In4Se3S (P63mc)
functional: r2SCAN+rVV10 and r2SCAN
mean LO phonon frequency ω_LO: 28 meV